DFT results

compound, space group, functional, remark, ΔE_mix vs. P-43m CdHg3Se4 and P-43m CdHg3S4 [meV/atom]
CdHg3SSe3, No. 160, AM05, doubtful: it includes the strain energy of another functional's geometry, 3.910
CdHg3Se2S2, Cmm2, r2SCAN meta-GGA, -, 5.327
CdHg3S3Se, No. 160, r²SCAN+D4, doubtful: it includes the strain energy of another functional's geometry, 4.140